Computed values

YGe2TaO8 in I-4m2, +4.5% uniaxial strain along [001], other dimensions held | LAK | mean electron effective mass: 1.83 electron masses
Ba2Sc2O5 in No. 123 | HSE06 | mean electron effective mass: 0.72 electron masses
C2H6Cl5SeTa in Cmc21, at 0.5 GPa | r²SCAN+D3(BJ) (remark: doubtful) | mean electron effective mass: 4.42 electron masses
LaAlP2O6 in R-3m | r2SCAN (remark: doubtful) | mean electron effective mass: 8.74 electron masses